Q: What does r2SCAN+rVV10 give for Sn-doped tetragonal Hf0.5Zr0.5O2 (P42/nmc) with 6.25% of the cation sites substituted (stress-free, one quasi-random Hf15Zr15Sn2O64 cell)?
A: The average volume per cation is 33.43 Å3.

Task: estimate the r2SCAN+rVV10 result for AlN (wurtzite), In content 8.33% of cation sites ((0001) film at -1% biaxial strain, one quasi-random Al44In4N48 cell).
Answer: average volume per cation 21.17 Å3, c-to-a ratio 1.630, average internal structural parameter u 0.3784 and mean of the two in-plane normal stresses (positive in tension) -4.9 GPa

Task: estimate the r2SCAN+rVV10 result for antipolar Pbca-HfO2 with 18.8% of the host cations replaced by aluminum and 4.69% of the oxygen sites left vacant to compensate (stress-free, one quasi-random Hf26Al6O61 cell).
Answer: average volume per cation 32.12 Å3

Q: What does r2SCAN+rVV10 give for o-Hf0.5Zr0.5O2 (Pbcn) (clamped to the polar phase's (001) plane at -3% biaxial strain, in its own lowest orientation, one quasi-random Hf16Zr16O64 cell)?
A: The average volume per cation is 36.05 Å3 and the mean of the two in-plane normal stresses (positive in tension) is -6.4 GPa.

Task: estimate the r2SCAN+rVV10 result for polar orthorhombic Hf0.5Zr0.5O2 (space group 29) with a cation-site Ce fraction of 6.25% ((001) film at +1% biaxial strain, one quasi-random Hf15Zr15Ce2O64 cell, lowest unconstrained path found for polarization reversal in 32 formula units).
Answer: transition-state volume per cation 34.80 Å3 and computed energy gap (at the transition state) 2.21 eV

Q: What does r2SCAN+rVV10 give for polar orthorhombic (Pca21) HfO2 with Al on 6.25% of the cation sites and compensating vacancies on 1.56% of the O sites (clamped to the polar phase's (001) plane at 0% biaxial strain, in its own lowest orientation, one quasi-random Hf30Al2O63 cell)?
A: The average volume per cation is 32.85 Å3 and the mean of the two in-plane normal stresses (positive in tension) is 0.0 GPa.

Q: What does r2SCAN+rVV10 give for layered hexagonal (held flat) AlN with Mg on 12.5% of the cation sites and Zr on 12.5% of the cation sites (stress-free, one quasi-random Al36Mg6Zr6N48 cell)?
A: The average volume per cation is 21.16 Å3 and the c-to-a ratio is 1.263.

Task: estimate the r2SCAN+rVV10 result for polar Pca2₁ Hf0.5Zr0.5O2 containing Al on 6.25% of cation sites together with compensating O-site vacancies on 1.56% of O sites (stress-free, one quasi-random Hf15Zr15Al2O63 cell, uniform polarization reversal with oxygen crossing the cation planes, through Pbcm).
Answer: transition-state volume per cation 32.39 Å3 and computed energy gap (at the transition state) 3.77 eV

Task: estimate the r2SCAN+rVV10 result for Al0.75Sc0.25N (wurtzite), Gd content 16.7% of cation sites (stress-free, one quasi-random Al28Sc12Gd8N48 cell).
Answer: average volume per cation 24.83 Å3, c-to-a ratio 1.522 and average internal structural parameter u 0.3972

Q: What does r2SCAN+rVV10 give for wurtzite Ga0.75Sc0.25N with Lu on 2.08% of the cation sites (stress-free, one quasi-random Ga35Sc12LuN48 cell, uniform polarization reversal through the layered hexagonal structure)?
A: The transition-state volume per cation is 23.25 Å3, the axial ratio c/a of the saddle-point configuration is 1.333 and the computed energy gap (at the transition state) is 1.96 eV.

Q: What does r2SCAN+rVV10 give for polar orthorhombic (Pca21) ZrO2 with Ti on 12.5% of the cation sites (stress-free, one quasi-random Zr28Ti4O64 cell)?
A: The average volume per cation is 33.35 Å3 and the mean polar off-site displacement of the anion sublattice from fluorite is 0.268 Å.

Task: estimate the r2SCAN+rVV10 result for t-ZrO2:Ga (P42/nmc) with 12.5% Ga on the cation sublattice and 3.12% charge-compensating V_O on the O sublattice (clamped to the polar phase's (111) plane at +2% biaxial strain, in its own lowest orientation, one quasi-random Zr28Ga4O62 cell) (remark: the tetragonal cell is distorted, and is tetragonal only on average).
Answer: average volume per cation 34.04 Å3 and mean of the two in-plane normal stresses (positive in tension) 4.1 GPa

Q: What does r2SCAN+rVV10 give for polar Pca2₁ HfO2 with cation-site Al and anion-site F fractions of 12.5% and 6.25% respectively (stress-free, one quasi-random Hf28Al4O60F4 cell) (remark: a more distorted form of the stress-free polar phase is lower)?
A: The average volume per cation is 32.83 Å3 and the mean polar off-site displacement of the anion sublattice from fluorite is 0.233 Å.

Q: What does r2SCAN+rVV10 give for Al0.67Sc0.33N (wurtzite), Y content 8.33% of cation sites ((0001) film at +3% biaxial strain, one quasi-random Al28Sc16Y4N48 cell)?
A: The average volume per cation is 24.35 Å3, the c-to-a ratio is 1.398, the average internal structural parameter u is 0.4231 and the mean of the two in-plane normal stresses (positive in tension) is 6.1 GPa.

Task: estimate the r2SCAN+rVV10 result for polar Pca2₁ Hf0.5Zr0.5O2 with cation-site fractions of 12.5% Gd and 12.5% Ta (stress-free, one quasi-random Hf12Zr12Gd4Ta4O64 cell).
Answer: average volume per cation 34.04 Å3 and mean polar off-site displacement of the anion sublattice from fluorite 0.286 Å

Q: What does r2SCAN+rVV10 give for polar orthorhombic Hf0.5Zr0.5O2 (space group 29) with a cation-site Ti fraction of 25% (stress-free, one quasi-random Hf12Zr12Ti8O64 cell)?
A: The average volume per cation is 32.36 Å3 and the mean polar off-site displacement of the anion sublattice from fluorite is 0.263 Å.